Ag3OF (space group P2_1/c); r²SCAN; mean Bader charge (Ag) 0.57 e; mean Bader charge (O) -0.97 e; mean Bader charge (F) -0.75 e
Zr12InSn3 (space group P4/mmm); r²SCAN; mean Bader charge (Zr) 0.55 e; mean Bader charge (In) -1.50 e; mean Bader charge (Sn) -1.69 e
V2Fe3Zn2 (space group Cmmm); r²SCAN; mean Bader charge (V) 0.85 e; mean Bader charge (Fe) -0.51 e; mean Bader charge (Zn) -0.08 e
TlAgScCl5 (space group C2/c); r²SCAN+rVV10; mean Bader charge (Tl) 0.78 e; mean Bader charge (Ag) 0.61 e; mean Bader charge (Sc) 2.02 e; mean Bader charge (Cl) -0.68 e